HfZr₃Sn₂N₂ [P3m1, trigonal] / MACE-MPA-0 (machine-learned potential) / C44 88.15 GPa / isotropic Poisson ratio (VRH) 0.300 / longitudinal sound velocity vl (polycrystalline) 5.535 km/s / transverse elastic wave velocity in the polycrystal 2.957 km/s / θD from elastic constants 380.6 K
Li₃WO₃F₃ [R3, rhombohedral] / PET-OMAD-S (machine-learned potential) / C44 24.87 GPa / frequency of the highest optical mode at Γ in the computed cell 922.7 cm^-1 / isotropic Poisson ratio (VRH) 0.272 / longitudinal sound velocity vl (polycrystalline) 4.618 km/s / transverse elastic wave velocity in the polycrystal 2.586 km/s / θD from elastic constants 393.8 K
Au3TaSe4 [P-43m] / HSE06 / C44 13.67 GPa / isotropic Poisson ratio (VRH) 0.271 / longitudinal sound velocity vl (polycrystalline) 2.605 km/s / transverse elastic wave velocity in the polycrystal 1.459 km/s / θD from elastic constants 158.1 K
Pt3Au2 [P-3m1] / PET-OMAD-S (machine-learned potential) / C44 18.34 GPa / isotropic Poisson ratio (VRH) 0.414 / longitudinal sound velocity vl (polycrystalline) 3.696 km/s / transverse elastic wave velocity in the polycrystal 1.419 km/s / θD from elastic constants 191.0 K
SrIrF₆ [R3̄, rhombohedral] / SevenNet-l3i5 (machine-learned potential) / C44 15.24 GPa / isotropic Poisson ratio (VRH) 0.136 / longitudinal sound velocity vl (polycrystalline) 2.501 km/s / transverse elastic wave velocity in the polycrystal 1.624 km/s / θD from elastic constants 195.3 K
NaHgSbTe₄ [I4̄, tetragonal] / MACE-MPA-0 (machine-learned potential) (remark: doubtful: it relaxed to a cell whose proportions differ from the given one's by over 8%) / C44 6.34 GPa / isotropic Poisson ratio (VRH) 0.344 / longitudinal sound velocity vl (polycrystalline) 1.714 km/s / transverse elastic wave velocity in the polycrystal 0.837 km/s / θD from elastic constants 81.43 K
In₂GaAlSb₄ [I4̄2m, tetragonal] / PBEsol / C44 31.62 GPa / isotropic Poisson ratio (VRH) 0.278 / Vickers hardness (empirical model) 3.696 GPa / longitudinal sound velocity vl (polycrystalline) 3.862 km/s / transverse elastic wave velocity in the polycrystal 2.141 km/s / θD from elastic constants 224.6 K
Zn4Bi2IBr [I-4] / PBEsol / C44 14.59 GPa / isotropic Poisson ratio (VRH) 0.335 / longitudinal sound velocity vl (polycrystalline) 2.733 km/s / transverse elastic wave velocity in the polycrystal 1.361 km/s / θD from elastic constants 145.7 K
Ba3Cu2Cd2As4 [P-3m1] / PBEsol / C44 30.97 GPa / isotropic Poisson ratio (VRH) 0.251 / longitudinal sound velocity vl (polycrystalline) 3.962 km/s / transverse elastic wave velocity in the polycrystal 2.285 km/s / θD from elastic constants 257.5 K
CsInI₂ [R3̄m, rhombohedral] / PET-MAD-S 1.6 (machine-learned potential) / C44 10.05 GPa / isotropic Poisson ratio (VRH) 0.290 / longitudinal sound velocity vl (polycrystalline) 2.041 km/s / transverse elastic wave velocity in the polycrystal 1.109 km/s / θD from elastic constants 100.4 K
BeAg2GeO4 [I-4] / PBEsol / C44 11.80 GPa / isotropic Poisson ratio (VRH) 0.423 / longitudinal sound velocity vl (polycrystalline) 4.952 km/s / transverse elastic wave velocity in the polycrystal 1.806 km/s / θD from elastic constants 269.3 K
SrAuIn2Ge [I4mm] / PET-OMat-S (machine-learned potential) / C44 23.47 GPa / isotropic Poisson ratio (VRH) 0.306 / longitudinal sound velocity vl (polycrystalline) 3.272 km/s / transverse elastic wave velocity in the polycrystal 1.729 km/s / θD from elastic constants 195.9 K
In₅P₂As₃ [I4̄m2, tetragonal] / GFN1-xTB (tight binding) / C44 22.62 GPa / isotropic Poisson ratio (VRH) 0.361 / Vickers hardness (empirical model) 2.702 GPa / longitudinal sound velocity vl (polycrystalline) 3.976 km/s / transverse elastic wave velocity in the polycrystal 1.854 km/s / θD from elastic constants 206.0 K
SrAg₂Al [R3̄m, rhombohedral] / PET-MAD-S 1.6 (machine-learned potential) / C44 17.76 GPa / isotropic Poisson ratio (VRH) 0.276 / longitudinal sound velocity vl (polycrystalline) 3.736 km/s / transverse elastic wave velocity in the polycrystal 2.078 km/s / θD from elastic constants 236.5 K
TaMoRu₄Rh₂ [P4/mmm, tetragonal] / PET-OMat-S (machine-learned potential) / C44 187.8 GPa / isotropic Poisson ratio (VRH) 0.292 / longitudinal sound velocity vl (polycrystalline) 5.925 km/s / transverse elastic wave velocity in the polycrystal 3.212 km/s / θD from elastic constants 437.4 K
Pt₂Cu₂InSn [I4mm, tetragonal] / MACE-MPA-0 (machine-learned potential) / C44 46.79 GPa / isotropic Poisson ratio (VRH) 0.353 / longitudinal sound velocity vl (polycrystalline) 3.763 km/s / transverse elastic wave velocity in the polycrystal 1.795 km/s / θD from elastic constants 232.7 K
Ba3SiSe4O [R3m] / PBEsol / C44 13.45 GPa / frequency of the highest optical mode at Γ in the computed cell 846.8 cm^-1 / isotropic Poisson ratio (VRH) 0.334 / longitudinal sound velocity vl (polycrystalline) 3.416 km/s / transverse elastic wave velocity in the polycrystal 1.707 km/s / θD from elastic constants 184.4 K
Hg₃Zn₃Se₅Te [P3m1, trigonal] / PET-OMAD-S (machine-learned potential) / C44 15.92 GPa / isotropic Poisson ratio (VRH) 0.348 / longitudinal sound velocity vl (polycrystalline) 3.326 km/s / transverse elastic wave velocity in the polycrystal 1.604 km/s / θD from elastic constants 180.2 K
bismuth oxytelluride (Bi₂O₂Te) [I4/mmm, tetragonal] / PET-OMAD-S (machine-learned potential) / C44 27.22 GPa / isotropic Poisson ratio (VRH) 0.302 / longitudinal sound velocity vl (polycrystalline) 3.610 km/s / transverse elastic wave velocity in the polycrystal 1.924 km/s / θD from elastic constants 236.4 K
ZnPbP₂ [P4̄m2, tetragonal] / PET-MAD-S 1.6 (machine-learned potential) / C44 41.64 GPa / isotropic Poisson ratio (VRH) 0.286 / longitudinal sound velocity vl (polycrystalline) 4.302 km/s / transverse elastic wave velocity in the polycrystal 2.353 km/s / θD from elastic constants 270.8 K
YPtInAl₄ [P4/mmm, tetragonal] / SevenNet-l3i5 (machine-learned potential) / C44 27.72 GPa / isotropic Poisson ratio (VRH) 0.351 / longitudinal sound velocity vl (polycrystalline) 4.647 km/s / transverse elastic wave velocity in the polycrystal 2.225 km/s / θD from elastic constants 277.5 K
Ba₂MgAl₇ [P4̄m2, tetragonal] / SevenNet-0 (machine-learned potential) / C44 15.35 GPa / isotropic Poisson ratio (VRH) 0.356 / longitudinal sound velocity vl (polycrystalline) 4.147 km/s / transverse elastic wave velocity in the polycrystal 1.963 km/s / θD from elastic constants 226.0 K
MgCd₃HgTe₅ [R3m, rhombohedral] / PET-OMat-S+D3(BJ) (machine-learned potential) / C44 9.36 GPa / isotropic Poisson ratio (VRH) 0.371 / longitudinal sound velocity vl (polycrystalline) 3.008 km/s / transverse elastic wave velocity in the polycrystal 1.363 km/s / θD from elastic constants 140.6 K
Ti₄N₂AsSb [P6̄m2, hexagonal] / SevenNet-l3i5 (machine-learned potential) (remark: doubtful: it relaxed to a cell whose proportions differ from the given one's by over 8%) / C44 36.44 GPa / isotropic Poisson ratio (VRH) 0.345 / longitudinal sound velocity vl (polycrystalline) 5.614 km/s / transverse elastic wave velocity in the polycrystal 2.731 km/s / θD from elastic constants 380.0 K
ScAg₂Si₂ [I4/mmm, tetragonal] / PET-OMat-S (machine-learned potential) / C44 37.55 GPa / isotropic Poisson ratio (VRH) 0.335 / longitudinal sound velocity vl (polycrystalline) 5.011 km/s / transverse elastic wave velocity in the polycrystal 2.496 km/s / θD from elastic constants 320.1 K
Cd₂Zn₃Te₅ [I4̄m2, tetragonal] / PET-OMat-S (machine-learned potential) / C44 24.88 GPa / isotropic Poisson ratio (VRH) 0.300 / longitudinal sound velocity vl (polycrystalline) 3.403 km/s / transverse elastic wave velocity in the polycrystal 1.820 km/s / θD from elastic constants 190.3 K
PbAg₂S₂ [P3̄m1, trigonal] / LDA / C44 28.02 GPa / isotropic Poisson ratio (VRH) 0.367 / longitudinal sound velocity vl (polycrystalline) 3.733 km/s / transverse elastic wave velocity in the polycrystal 1.710 km/s / θD from elastic constants 209.3 K
ZrWCoSi₂ [I4̄m2, tetragonal] / SevenNet-l3i5 (machine-learned potential) / C44 55.18 GPa / isotropic Poisson ratio (VRH) 0.430 / longitudinal sound velocity vl (polycrystalline) 5.098 km/s / transverse elastic wave velocity in the polycrystal 1.786 km/s / θD from elastic constants 242.5 K
AgIn₃As₂Se₂ [P4̄m2, tetragonal] / PBEsol / C44 24.44 GPa / isotropic Poisson ratio (VRH) 0.343 / longitudinal sound velocity vl (polycrystalline) 3.761 km/s / transverse elastic wave velocity in the polycrystal 1.838 km/s / θD from elastic constants 202.9 K
Pb4SiGe3 [P3m1] / PET-OMAD-S (machine-learned potential) / C44 13.60 GPa / isotropic Poisson ratio (VRH) 0.322 / longitudinal sound velocity vl (polycrystalline) 2.979 km/s / transverse elastic wave velocity in the polycrystal 1.527 km/s / θD from elastic constants 161.8 K
TiZrSnSe6 [R3] / rVV10 / C44 8.34 GPa / isotropic Poisson ratio (VRH) 0.318
NaAlS₂ [P3̄m1, trigonal] / PET-MAD-S 1.6 (machine-learned potential) / C44 26.55 GPa / isotropic Poisson ratio (VRH) 0.244 / longitudinal sound velocity vl (polycrystalline) 6.567 km/s / transverse elastic wave velocity in the polycrystal 3.823 km/s / θD from elastic constants 481.4 K